Simulation summary

Crystal & Space group & Theory & Remark & Maximum zone-center phonon frequency (no LO-TO splitting) [cm-1] \\
\hline
Ni2GeSi & Pmn21 & MACE-MPA-0 (machine-learned potential) & without LO-TO splitting & 355 \\
CdSnSb2 & R3m, rhombohedral & PET-OMat-S (machine-learned potential) & without LO-TO splitting & 173 \\
LaPt2GeSi & Pmm2 & PET-OMat-S (machine-learned potential) & without LO-TO splitting & 323 \\
Au3AgIn & P3m1, trigonal & PET-OMat-S (machine-learned potential) & without LO-TO splitting & 140 \\